C13H11N3O3 in Pc, #7 | r2SCAN+rVV10 | C–C nearest-neighbor distance 1.37 Å
Ag2AuZn6 in C2/c | r2SCAN | average QTAIM atomic volume of Ag 17.9 Å3 | average QTAIM atomic volume of Au 20.9 Å3 | average QTAIM atomic volume of Zn 13.4 Å3